Simulation summary

formula, space group, theory, ΔEf [eV/atom]
Fe2NiTi, P4/mmm, r2SCAN meta-GGA, -0.15
Pt2Zn3Zr, P6/mmm, r2SCAN meta-GGA, -0.69
K3CaCe2O6, C2/m, r²SCAN+U, -2.90
S6Sb2Tl3Y, C2/m, r²SCAN+rVV10, -0.83
GaRhSe3, P21/m, r²SCAN+rVV10, -0.54
LaCoIr, C2/m, r2SCAN meta-GGA, -0.42
CsNpPdTe3, P21/m, r²SCAN+rVV10, -1.01
Cr3MoNa3O8, C2/m, r²SCAN+U, -2.18
NpO6Ra2Sc, Fm-3m, r2SCAN meta-GGA, -3.41
CeCuNpS4, P21/m, r2SCAN meta-GGA, -1.71
AgPt2, P-3m1, r2SCAN meta-GGA, -0.02
C20H10O18Sm2, P-1, r²SCAN+rVV10, -1.04
Cu5Ge2, R3m, r2SCAN meta-GGA, 0.09
ClGeSb, P2/m, r²SCAN+rVV10, -0.42
AgInSn, Ima2, r2SCAN meta-GGA, 0.05
AsSbTi2Zr2, I4mm, r2SCAN meta-GGA, -0.89
Co3Ge2In2, C2/m, r2SCAN meta-GGA, 0.08
TaNbSe4, P-6m2, r²SCAN+rVV10, -0.97
FeGaSc2, P4/mmm, r2SCAN meta-GGA, -0.34
AgS4SbSn, Imma, r2SCAN meta-GGA, -0.32
AgMg4Pd2, R-3m, r2SCAN meta-GGA, -0.45
AlSiY, P-6m2, r2SCAN meta-GGA, -0.66
AlMgRu, I4mm, r2SCAN meta-GGA, -0.37
La3Mg7Ag4, C2/m, r2SCAN meta-GGA, -0.21